DFT results

amorphous MoO3 with 4.1 OH/nm² (model of the native oxide on Mo), reaction BuPO3H2 → O2P(OH)Bu* + H* (by O-H scission; BuPO3H2 = butylphosphonic acid), 1.46 nm² surface unit cell; r²SCAN+rVV10 (remark: one patch of a glass that a learned potential made; the path is probably at a poor site); length of the new H-O bond in the product 1.04 Å; length of the new O-Mo bond in the product 1.92 Å